Crystal; Symmetry; Case; Theory; Surface energy [J/m2]
(11-20)-oriented intermetallic Ni2Cu2Al3 surface; R3m; thickness t = 6.7 Å; r2SCAN; 1.49